hybrid DFT (HSE06) gives neutral interstitial O in Ge₂C (space group I4₁/amd, tetragonal) (30-atom cell, C-rich growth conditions) (remark: doubtful: it includes the strain energy of another functional's geometry) an E_form of -1.57 eV.